Computed values

| Formula | Symmetry | System | Functional | Remark | Surface energy σ [J/m2] |
|---|---|---|---|---|---|
| calcium bismuth manganese selenide (Ca2BiMnSe4) | P4/mmm, No. 123 | (001) surface plane | r²SCAN+rVV10 | perhaps lowered by a distortion | 0.43 |
| iridium gallium silicide (Ir2Ga2Si) | P-3m1, No. 164 | (01-12) surface plane | GGA-PBEsol | - | 1.51 |